{"compound": "Cs₂Ac₂SeS₃", "space_group": "Pm", "method": "DFT-r2SCAN", "εs": 11.3}
{"compound": "MgCd4S2Se3", "space_group": "Imm2", "system": "+3% biaxial strain in the (001) plane", "method": "DFT-PBEsol", "remark": "doubtful", "εs": 10.2}
{"compound": "Mg₃MoAs₄", "space_group": "Pmn2₁", "method": "DFT-PBEsol", "remark": "doubtful", "εs": 23.2}
{"compound": "Sn₃Pb₅O₁₂", "space_group": "P1", "system": "+1% biaxial strain in the (001) plane, other dimensions held", "method": "DFT-PBEsol", "remark": "doubtful", "εs": 27.5}
{"compound": "Rb₂MgZnSTe₂", "space_group": "Cm", "method": "DFT-r2SCAN", "εs": 8.8}
{"compound": "SrO₃", "space_group": "Aea2", "method": "r2SCAN+D4", "εs": 8.8}
{"compound": "Lu₂NbPO₈", "space_group": "P-42m", "method": "r2SCAN+D3(BJ)", "εs": 15.7}
{"compound": "BiNbO₄", "space_group": "Cm", "method": "DFT-r2SCAN", "εs": 18.7, "experiment": "BiNbO4 (Pnna): static permittivity = 42.7 (ceramic, microwave, with 0.8 wt% V2O5 sintering aid, sintered 960 C)"}
{"compound": "CsRb₂MgBr₅", "space_group": "Immm", "system": "+1.5% biaxial strain in the (100) plane, other dimensions held", "method": "DFT-r2SCAN", "εs": 7.2}
{"compound": "MgY₂HfO₆", "space_group": "R3", "method": "DFT-PBEsol", "εs": 15.7}
{"compound": "Sr₂ZrTiO₆", "space_group": "C2/m", "method": "DFT-r2SCAN", "εs": 74.3}
{"compound": "Cs₂AgRhCl₆", "space_group": "P-3m1", "system": "+2% biaxial strain in the (10-10) plane", "method": "DFT-r2SCAN", "εs": 6.3}
{"compound": "TlInCd2F4Cl2", "space_group": "I4mm", "method": "DFT-PBEsol", "εs": 17.7}
{"compound": "AuAs₃O₈", "space_group": "C2/m", "method": "DFT-PBEsol", "remark": "doubtful", "εs": 8.3}
{"compound": "Ba₆Se₃TeS₂", "space_group": "C2/m", "method": "DFT-PBEsol", "εs": 15.3}
{"compound": "K₂CaCl₄", "space_group": "C2/m", "system": "-1% biaxial strain in the (010) plane", "method": "DFT-r2SCAN", "εs": 6.3}